Calculated properties

formula  symmetry  functional  remark  result
tetragonal SrLaO2Br  I4mm, no. 107  SevenNet-l3i5+D3(BJ) (machine-learned potential)  -  mean atomic volume 22.4 Å3/atom
PbCrF4  C2/m  LAK  doubtful: it includes the strain energy of another functional's geometry  formation energy from the elements -2.86 eV per atom